crystal  space group  theory  remark  result
Ni(111) on N-ended TaN(10−12) (tungsten carbide structure)  -  r2SCAN+rVV10  -  interfacial work of separation 2.75 J/m²; work of adhesion (limited to the metal's work of cohesion) 2.75 J/m²; wetting angle θ 83.6 deg; interfacial separation 1.53 Å
HfNCl/WTe2 heterobilayer  -  r2SCAN+rVV10  -  E_b 14.6 meV/Å^2; interlayer spacing 3.63 Å; interface dipole potential step -0.105 eV
Ca2Ga2O5(010) (Ima2) contacted by Pt(111) (Fm-3m)  -  r2SCAN+rVV10 with HSE06 band edges  this method failed a lab check: a barrier's change between two metals on one substrate  n-SBH 1.84 eV; p-SBH 2.17 eV
La2O3(110) (Ia-3)/Cu3TaS4(110) (P-43m)  -  r2SCAN+rVV10  -  smallest cross-interface atomic separation 1.87 Å
ZrRhGa  #189  DFT (r2SCAN)  -  B_0 163 GPa
a-Al0.9Hf0.1O1.13N0.28/GaN  -  dielectric-dependent PBE0  a learned potential made the glass  computed band-gap energy of the gate insulator 5.71 eV
ZrMo2(110) (Fd-3m)/YNbO4(010) (C2/c)  -  r2SCAN+rVV10  this method failed a lab check: work of separation  interfacial work of separation 1.96 J/m²
NbIr(101) (P4/mmm)/Y4C5(010) (Pbam)  -  r2SCAN+rVV10  -  interfacial work of separation 3.41 J/m²; smallest cross-interface atomic separation 2.03 Å; interfacial contact potential 1.41 eV
CuS(0001) (P63/mmc)/AuSn4(001) (Ccce)  -  r2SCAN+rVV10  -  interfacial work of separation 0.920 J/m²; smallest cross-interface atomic separation 2.62 Å; interfacial contact potential 1.43 eV
Ag(111) (Fm-3m)/Ca2PI(0001) (R-3m)  -  r2SCAN+rVV10  this method failed a lab check: work of separation  interfacial work of separation 0.299 J/m²
I41/amd Sn(100) on Im-3m Mo(110)  -  r2SCAN+rVV10  -  interfacial work of separation 3.21 J/m²; smallest cross-interface atomic separation 2.82 Å; interfacial contact potential -0.539 eV
ScNi2In  Fm-3m  DFT (r2SCAN)  -  energy liberated by reaction with solid Al 1.11 eV per Al atom; first-step aluminum uptake by weight of starting material 9.7 %
BeO(10-10) (P63mc) contacted by TiAl3(112) (I4/mmm)  -  r2SCAN+rVV10 with HSE06 band edges  this method failed a lab check: a barrier's change between two metals on one substrate  n-SBH 4.71 eV; p-SBH 4.88 eV
junction between Al0.4375In0.5625As and InP, (001) orientation, at the in-plane lattice constant of Al0.4375In0.5625As  -  HSE06 + spin-orbit coupling  -  conduction-band offset (InP minus Al0.4375In0.5625As) -0.139 eV; valence-band offset (Al0.4375In0.5625As minus InP) 0.207 eV; computed energy gap of Al0.4375In0.5625As 1.29 eV; computed energy gap of InP 1.35 eV
WSi2N4/PtSeS heterobilayer  -  r2SCAN+rVV10  -  E_b 17.8 meV/Å^2; interlayer spacing 3.30 Å; interface dipole potential step -0.175 eV
film of GaN(100) (F-43m) on Bi12SiO20(100) (I23)  -  r2SCAN+rVV10 with HSE06 band edges  -  valence-band offset (GaN minus Bi12SiO20) 0.165 eV; conduction-band offset (GaN minus Bi12SiO20) -0.201 eV
Hf(10-10) (P63/mmc)/MgTa2O6(101) (P42/mnm)  -  r2SCAN+rVV10  this method failed a lab check: work of separation  interfacial work of separation 2.00 J/m²
Al(111) (Fm-3m)/AgCu2PS4(010) (Pmn21)  -  r2SCAN+rVV10  this method failed a lab check: work of separation  interfacial work of separation 0.803 J/m²
Ni(111) coating on TiO2-terminated cubic perovskite-type SrTiO3(001)  -  r2SCAN+rVV10  -  interfacial separation 2.07 Å
film of NdScO3(100) (Pnma) on AlInP2(112) (P-4m2) [zincblende (110)]  -  r2SCAN+rVV10 with HSE06 band edges  4f levels left out  valence-band offset (NdScO3 minus AlInP2) -2.47 eV; conduction-band offset (NdScO3 minus AlInP2) 1.47 eV
Fm-3m Ag(111) on R-3m RbSmSe2(10-14), fit 2  -  r2SCAN+rVV10  this method failed a lab check: work of separation  interfacial work of separation 0.726 J/m²
CaI2/PdS2 heterobilayer  -  r2SCAN+rVV10 with HSE06 band edges  -  conduction-band offset (CaI2 minus PdS2) 1.52 eV
Pd3B(001) (Pnma)/TaN(100) (Fm-3m)  -  r2SCAN+rVV10  -  interfacial work of separation 2.55 J/m²; smallest cross-interface atomic separation 2.28 Å; interfacial contact potential 1.87 eV
HfSiS(001) (P4/nmm)/C(0001) (P63/mmc)  -  r2SCAN+rVV10  -  interfacial work of separation 0.347 J/m²; smallest cross-interface atomic separation 3.44 Å; interfacial contact potential 0.456 eV
BaGa on amorphous HfO2  -  r2SCAN with HSE06 band edges  a learned potential made the glass; doubtful  p-SBH 4.59 eV
Co(0001) coating on fluorite-type CaF2(110)  -  r2SCAN+rVV10  -  interfacial separation 2.38 Å
BaZrN2(001) (P4/nmm)/BN(0001) (P63/mmc)  -  r2SCAN+rVV10  -  interfacial work of separation 0.386 J/m²; smallest cross-interface atomic separation 3.29 Å; interfacial dipole energy 0.121 eV
NaAlF4(010) (Cmcm)/AlP(100) (F-43m)  -  r2SCAN+rVV10  -  interfacial work of separation 0.571 J/m²; smallest cross-interface atomic separation 1.96 Å; interfacial dipole energy -2.79 eV
AgAlTe2(101) (I-42d)/ZnAs(001) (Pbca)  -  r2SCAN+rVV10  -  interfacial work of separation 0.607 J/m²; smallest cross-interface atomic separation 2.53 Å; interfacial dipole energy -0.0247 eV
Ta(100) (Im-3m)/TaN(100) (Fm-3m)  -  r2SCAN+rVV10  -  interfacial work of separation 3.06 J/m²; smallest cross-interface atomic separation 2.20 Å; interfacial contact potential 0.786 eV
HfS2/Cu2WS4 heterobilayer  -  r2SCAN+rVV10 with HSE06 band edges  this method failed a lab check: barrier for holes  valence-band offset (Cu2WS4 minus HfS2) 0.503 eV
CaS(100) (Fm-3m)/Na2O(110) (Fm-3m), fit 2  -  r2SCAN+rVV10  -  interfacial work of separation 0.558 J/m²; smallest cross-interface atomic separation 2.32 Å; interfacial dipole energy 1.19 eV